Simulation summary

Mn2Co3Ge (P-3m1), (10-10) surface, 10.4 Å film
functional: PET-OMat-S (machine-learned potential)
specific surface energy: 2.39 J m-2

Mn1 Ni1 S2 Se2 (Cm, No. 8)
functional: rev-vdW-DF2
E_f: -0.44 eV per atom

Pd-Pt-Al-In compound Pd3Pt3AlIn (C2/m, No. 12)
functional: SevenNet-0 (machine-learned potential)
G_Hill: 47.15 GPa
VRH Young's modulus: 130.4 GPa
maximum zone-centre phonon frequency ω_max of the modelled cell: 185.6 cm^-1
E_mix (ref. Pd6AlIn and Pt6AlIn, both Fm-3m): -26.54 meV/atom
Poisson's ratio (Voigt–Reuss–Hill average): 0.383
longitudinal wave velocity of the polycrystalline aggregate: 4.260 km s⁻¹

Ba-Sr-Ca compound Ba2Sr6Ca (C2/m, No. 12), (100) slab, d_slab = 12.6 Å
functional: r2SCAN+SOC
remark: doubtful
near-Fermi-level density of states (DOS, window half-width ≈ 0.2 eV): 1.501 states/eV per atom